DFT results

| formula | functional | remark | Cahill-Pohl minimum thermal conductivity at 300 K [W/(m K)] | Cahill-Pohl minimum thermal conductivity at high temperature [W/(m K)] | longitudinal speed of sound [km/s] | transverse speed of sound [km/s] |
|---|---|---|---|---|---|---|
| Hf–Sc–Si–O–N glass (29.8 at.% Hf, 7.9 at.% Sc, 2 at.% Si, 30.2 at.% O and 30.2 at.% N) | r²SCAN+rVV10 | a learned potential made the glass | 0.95 | 1.1 | 5.10 | 2.66 |
| InAsSe glass (atomic ratio In:As:Se = 17:29:54) | r²SCAN+rVV10 | a learned potential made the glass; its conductivities tend to be high | 0.31 | 0.31 | 2.49 | 1.35 |
| Zn–Si–W–O glass (22.6 at.% Zn, 8 at.% Si, 7.7 at.% W and 61.7 at.% O) | r²SCAN+rVV10 | a learned potential made the glass | 0.81 | 0.88 | 4.18 | 2.29 |
| Hf–Al–Ta–O glass (24 at.% Hf, 7.9 at.% Al, 2.4 at.% Ta and 65.8 at.% O) | r²SCAN+rVV10 | a learned potential made the glass | 0.96 | 1.1 | 4.95 | 2.64 |
| Hf–Zr–Si–Al–O–N glass (16.5 at.% Hf, 8.4 at.% Zr, 6.6 at.% Si, 5.1 at.% Al, 48.8 at.% O and 14.6 at.% N) | r²SCAN+rVV10 | a learned potential made the glass | 1.0 | 1.2 | 5.41 | 2.88 |
| SiTeSe glass (atomic ratio Si:Te:Se = 17:56:27) | r²SCAN+rVV10 | a learned potential made the glass; its conductivities tend to be high | 0.23 | 0.23 | 2.16 | 1.16 |
| amorphous As20Sb20Se60 | r²SCAN+rVV10 | a learned potential made the glass; its conductivities tend to be high | 0.26 | 0.27 | 2.22 | 1.17 |
| amorphous Ge23As9Se68 | r²SCAN+rVV10 | a learned potential made the glass; its conductivities tend to be high | 0.25 | 0.25 | 2.13 | 1.15 |
| amorphous Si83Al17 oxide | r²SCAN+rVV10 | a learned potential made the glass | 1.1 | 1.2 | 5.94 | 3.55 |
| Si–Ge–O glass (23 at.% Si, 10.3 at.% Ge and 66.7 at.% O) | r²SCAN+rVV10 | a learned potential made the glass | 0.90 | 0.99 | 4.97 | 3.02 |
| Zn–Ge–W–O glass (26.5 at.% Zn, 10.2 at.% Ge, 4.1 at.% W and 59.2 at.% O) | r²SCAN+rVV10 | a learned potential made the glass | 0.85 | 0.93 | 4.57 | 2.30 |
| GeTeSe glass (atomic ratio Ge:Te:Se = 26:50:24) | r²SCAN+rVV10 | a learned potential made the glass; its conductivities tend to be high | 0.24 | 0.24 | 2.16 | 1.17 |
| GeAsSe glass (atomic ratio Ge:As:Se = 25:45:30) | r²SCAN+rVV10 | a learned potential made the glass; its conductivities tend to be high | 0.36 | 0.37 | 2.83 | 1.56 |
| amorphous Ge24Ga12Se64 | r²SCAN+rVV10 | a learned potential made the glass; its conductivities tend to be high | 0.31 | 0.31 | 2.50 | 1.39 |
| BN glass (atomic ratio B:N = 74:26, 3.061 g/cc) | r²SCAN+rVV10 | a learned potential made the glass; the glass is under strong stress | 1.9 | 5.3 | 14.6 | 8.99 |
| amorphous Si80Ca20 oxynitride with 52% N | r²SCAN+rVV10 | a learned potential made the glass | 1.3 | 1.7 | 7.73 | 4.40 |
| Zr–Ti–O glass (22 at.% Zr, 11.3 at.% Ti and 66.7 at.% O) | r²SCAN+rVV10 | a learned potential made the glass | 1.1 | 1.3 | 6.15 | 3.20 |
| amorphous Hf64Ti36 oxide | r²SCAN+rVV10 | a learned potential made the glass | 1.0 | 1.2 | 5.17 | 2.81 |
| Si–Al–O glass (26.4 at.% Si, 8.3 at.% Al and 65.3 at.% O) | r²SCAN+rVV10 | a learned potential made the glass; the cells have voids | 1.0 | 1.2 | 5.96 | 3.51 |
| GeTe glass (atomic ratio Ge:Te = 49:51) | r²SCAN+rVV10 | a learned potential made the glass; its conductivities tend to be high | 0.31 | 0.32 | 2.64 | 1.46 |
| Si–Y–B–O glass (26.7 at.% Si, 6.2 at.% Y, 1.7 at.% B and 65.3 at.% O) | r²SCAN+rVV10 | a learned potential made the glass | 0.96 | 1.1 | 5.17 | 3.02 |
| amorphous Hf49Si26La25 oxide | r²SCAN+rVV10 | a learned potential made the glass | 0.85 | 0.93 | 4.66 | 2.40 |
| GeSbSeS glass (atomic ratio Ge:Sb:Se:S = 31:30:34:5) | r²SCAN+rVV10 | a learned potential made the glass; its conductivities tend to be high | 0.33 | 0.34 | 2.69 | 1.48 |
| GeAsTeSe glass (atomic ratio Ge:As:Te:Se = 15:21:49:15) | r²SCAN+rVV10 | a learned potential made the glass; its conductivities tend to be high | 0.25 | 0.26 | 2.25 | 1.22 |
| Al–Si–O–N glass (20.8 at.% Al, 20.8 at.% Si, 29.2 at.% O and 29.2 at.% N) | r²SCAN+rVV10 | a learned potential made the glass | 1.5 | 2.0 | 8.52 | 4.83 |
| PSeS glass (atomic ratio P:Se:S = 10:77:13) | r²SCAN+rVV10 | a learned potential made the glass; its conductivities tend to be high | 0.24 | 0.24 | 2.06 | 1.11 |
| amorphous In70Si21Zn9 oxide | r²SCAN+rVV10 | a learned potential made the glass | 0.92 | 1.0 | 4.98 | 2.58 |
| In–Al–Hf–O glass (28.8 at.% In, 5.1 at.% Al, 5.1 at.% Hf and 61 at.% O) | r²SCAN+rVV10 | a learned potential made the glass | 0.92 | 1.0 | 5.06 | 2.56 |
| Si–Sr–Ca–O glass (28.6 at.% Si, 4.3 at.% Sr, 2.9 at.% Ca and 64.3 at.% O) | r²SCAN+rVV10 | a learned potential made the glass | 0.98 | 1.1 | 5.40 | 3.19 |
| GeAsTe glass (atomic ratio Ge:As:Te = 24:30:46) | r²SCAN+rVV10 | a learned potential made the glass; its conductivities tend to be high | 0.27 | 0.27 | 2.35 | 1.28 |
| SiN:H glass (36 at.% Si, 34 at.% N and 30 at.% H, 2.530 g/cc) | r²SCAN+rVV10 | a learned potential made the glass | 1.5 | 2.2 | 8.45 | 4.75 |
| amorphous La83Zr17 oxide | r²SCAN+rVV10 | a learned potential made the glass | 0.75 | 0.81 | 4.65 | 2.33 |